Within DFT-r2SCAN, substitutional K on the Ta site in tantalum boride TaB<sub>2</sub> (space group #191) is found to have a partial charge on potassium from Bader analysis of 0.46 e, a μ(K) of 0 Bohr magnetons, a relaxation volume ΔV<sub>rel</sub> of 6.5 Å^3, a shortest potassium-boron distance of 2.48 Å and a shortest potassium-tantalum distance of 3.11 Å. Substitutional K on the W site in tungsten carbide W<sub>2</sub>C (space group #162) was studied in DFT-r2SCAN, where its partial charge on potassium from Bader analysis equals 0.52 e, its μ(K) equals 0 Bohr magnetons, its relaxation volume ΔV<sub>rel</sub> equals 9.2 Å^3, its shortest potassium-carbon distance equals 2.29 Å and its shortest potassium-tungsten distance equals 2.90 Å. Within DFT-r2SCAN, an extra K atom in amorphous Cu50Ta50 (relaxed from the largest voids, mean over sites) (remark: a learned potential made the glass) is found to have an electrons lost by K at the lowest-barrier hop's transition state (Bader analysis) of 0.52 e, a volume enclosed by the zero-flux surfaces around K at the lowest-barrier hop's saddle point of 13.8 Å^3, an atomic magnetic moment of K at the saddle of the minimum-barrier hop of 0 Bohr magnetons and a K nearest-neighbor distance in the transition state of the easiest hop of 2.56 Å.